DFT results

We ran hybrid DFT (HSE06) on a V_O-F_O pair in monoclinic HfZrO4 (Pc) (polar orthorhombic phase, Hf and Zr in alternate (001) planes, charge 0, spin 1/2, on the O site with 2 Hf and 1 Zr at a mean 2.11 Å and the O site with 2 Hf and 2 Zr at a mean 2.19 Å, about C1 symmetry, nucleus: Zr with 6 O at 2.07 to 2.25 Å, with the most spin) (remark: not checked against measurements) and found that its ⁹¹Zr nuclear quadrupole coupling constant (NQCC) is -24.8 MHz and its quadrupolar asymmetry parameter ηQ is 0.87.
When the aqueous cleavage of the Sn-O bond of Sn(OH)3-OSn(OH)2CH3 (a cluster model of a tin-oxo resist) by HF with H3O⁺ (3 further explicit waters, etchant at 1 mol/L, its parts already together, a path on which the metal first binds the new group) is calculated with PBE0-D3(BJ)/SMD//B3LYP-D4 (remark: this method missed its lab check; includes the metal's uptake of water; the metal may hold too few waters; forms with a further bridge, which can be much lower, were left out), the relative free energy of the product complex (PC) at 25 °C, with the sum of the isolated reactants set to zero is -69.7 kJ mol⁻¹.
We ran PBEsol ΔSCF on r²SCAN+rVV10 geometries on a Si atom (in SiH; bonded to H, and to 3 Ru of the surface) of reacted SiH3 (split into SiH (on Ru) and 2 × H (on Ru)) on adsorbate-free Ru(0001) (surface concentration Γ = 0.99 nm⁻²) (remark: not checked against measurements; other products may be lower) and found that its silicon 2p3/2 core-electron binding energy shift (ΔCEBE) from Si bonded to 4 H in gaseous SiH4, after addition of the work function of the surface without adsorbate is -2.92 eV.
We ran binary-encounter-Bethe (BEB) theory on Hartree-Fock orbitals with an ωB97M-V threshold on gaseous Nb(O)H2 (name: dihydridooxoniobium) (remark: not checked against measurements; Hartree-Fock's electronic state may differ from DFT's) and found that its kiz (Maxwellian, Te = 2 eV) is 2.5e-16 m³/s, its kiz (Maxwellian, Te = 3 eV) is 1.8e-15 m³/s, its kiz (Maxwellian, Te = 5 eV) is 1.1e-14 m³/s and its kiz (Maxwellian, Te = 10 eV) is 5.3e-14 m³/s.
We ran r²SCAN+rVV10//rev-vdW-DF2 on the reaction Ir(CH3NC(CH2)NCH3)* → Ir* + CH3NC(CH2)NCH3* on Si-terminated IrSi(011) (axes b < a < c) (remark: the same calculation in rev-vdW-DF2 missed its lab check) and found that its energy barrier for the surface reaction from the adsorbed initial state is 1.17 eV.
We ran ωB97X-D3(BJ) on the transition structure for RuO2(HCOO)(OH) formation by gas-phase addition of HCHO to RuO4 (reaction path with spin multiplicity 1) (remark: spin-contaminated) and found that its absolute value of the imaginary frequency is 1118 cm⁻¹, its Σq_Hirshfeld (atoms of reactant 1) is -0.16 e and its magnitude of the net spin population on the first reactant's atoms is 0.37.
We ran r²SCAN+rVV10 on the etch step (*N)3SiF + HF(g) → (*N)2SiF2 + *NH (HF breaking the Si-N back bond) on amorphous Si3N4 with 4.3 NH2 and 4.3 NH per nm² (at the Si that starts bonded to F at 1.61, N at 1.74, N at 1.74 and N at 1.75 Å, whose 1.75 Å bond breaks, 1.16 nm² cell) (remark: its edge-sharing tetrahedra may be unusually reactive; one patch of a glass that a learned potential made; one site of one small amorphous model; the surface is metastable, as it has a lower form) and found that its ΔZPE of reaction, from isolated reactants to product is 0.16 eV.
We ran transition-state theory on rev-vdW-DF2//r²SCAN+rVV10 on the etch step (*O)3SiF + HBr(g) → (*O)2SiBrF + *OH (HBr breaking the Si-O back bond) on amorphous SiO2 with a surface OH density of 4.1 nm⁻² (cleavage of the 1.63 Å bond of the Si initially coordinated by F at 1.56 Å and O at 1.61, 1.62 and 1.63 Å, cell area 1.45 nm²) (remark: r2SCAN+rVV10 missed its lab check on barriers; one patch of a glass that a learned potential made; one site of one small amorphous model; the surface is metastable, as it has a lower form) and found that its log base 10 of the number of barrier crossings per second per open site from the gas at 25 °C and 1 Torr is -11.0, its log base 10 of the number of barrier crossings per second per open site from the gas at 250 °C and 1 Torr is -5.3, its log base 10 of the number of barrier crossings per second per open site from the gas at 600 °C and 1 Torr is -2.1, its log10 of the rate constant in s⁻¹ for reaction from the adsorbed state at 25 °C is -9.7, its log10 of the rate constant in s⁻¹ for reaction from the adsorbed state at 250 °C is -0.5 and its log10 of the rate constant in s⁻¹ for reaction from the adsorbed state at 600 °C is 4.3.
When an O atom (bonded to 2 Ga and 1 Zn; 3.22 Å from the defect) at an O vacancy holding two H (charge +2; as one H on metal and a hydroxyl; the missing O was bonded to 3 Ga; nearest metals Ga at 1.6 Å, Ga at 2.0 Å, Ga at 2.3 Å, Zn at 3.1 Å and Ga at 3.2 Å) in amorphous Ga-Zn-O with Ga:Zn = 2:1 is calculated with LAK on r²SCAN geometries (remark: such values missed their lab check; a learned potential made the glass), the C_Q (e²qQ/h) of ¹⁷O is 5.12 MHz.
We ran harmonic transition-state theory on rev-vdW-DF2 on SiHF(a) → SiF(a) + H(a) on the Si-terminated (112) face of the tetragonal polymorph of WSi2 (remark: this method missed its lab check on barriers; the surface itself rearranges; the barrier may be too low, as DFT didn't follow the whole path) and found that its log10(kf/s⁻¹) at 200 °C is 6.3, its log10(kf/s⁻¹) at 300 °C is 7.4, its log10(kf/s⁻¹) at 400 °C is 8.2 and its log₁₀(k_−1/s⁻¹), reverse step, per site with θ = 1 for each reacting adsorbate, T = 300 °C is 6.4.
We ran rev-vdW-DF2 on breakdown of CCHCHCCHO already adsorbed on iridium (111) into CCHCHC* and HCO* and found that its dTS(C–C) of the breaking bond is 1.88 Å, its TS imaginary mode frequency with a frozen slab (absolute value) is 414 cm⁻¹, its net Bader charge of the adsorbate at the transition state is -0.90 e and its ZPE correction to the forward barrier is -0.06 eV.
When an In atom (with a share of the trapped electrons; neighbours O at 2.07 and 2.21 Å; nearest metal Ga at 2.78 Å; 3.59 Å from the defect) at interstitial H (charge -1; as a hydroxyl; nearest metals In at 2.6 Å, Ga at 2.6 Å, Ga at 3.1 Å, In at 3.3 Å and Ga at 3.4 Å) in amorphous InGaZnO4 with a low mass density of 5.53 g cm⁻³ is calculated with DFT (r2SCAN) (remark: not checked against measurements; a learned potential made the glass; metals trap two of the electrons, and in HSE06 such forms are almost never as stable as charge +1; without the cell's charged background, about 0.2 eV higher per unit of positive charge; with the core hole its sign may differ), the initial-state chemical shift of the In 1s binding energy from its mean in the defect-free film is 0.50 eV and the change in the atom's initial-state In 1s binding energy on introducing the defect is 0.45 eV.